Within r²SCAN+rVV10 with HSE06 band edges, P-3m1 Rb2PtC2(10-10) on P-3m1 La2O3(01-11) is found to have a valence-band edge of Rb2PtC2 above that of La2O3 of 3.29 eV and a conduction-band edge of Rb2PtC2 above that of La2O3 of -0.498 eV.
Within r²SCAN+rVV10, P-3m1 TiSe2(0001) on Fm-3m TiN(100) is found to have a work of separation (WoS) of 1.23 J/m², a minimum distance across the interface d_min of 2.72 Å and an interfacial contact potential of 2.65 eV.